- Mo(110) with one threefold-site O atom per two top-layer Mo atoms (2×1 periodicity), surface Mo atom (bonded to 2 O and 10 Mo, and to N of the adsorbate; 1.0 Å below the adsorbate-free surface's top heavy atom) beside intact adsorbed Hf(NEtMe)4, adsorbed at a surface density of 0.55 × 10¹⁴ per cm²: r2SCAN+rVV10 (remark: at best metastable, as a reacted form is lower) smallest bond length d(Mo–O) 2.08 angstrom, longest Mo-O bond distance 2.12 angstrom, Mo-Mo bond length (min) 2.53 angstrom, longest Mo–Mo bond length 3.32 angstrom, Mo–N(ads) bond length 2.42 angstrom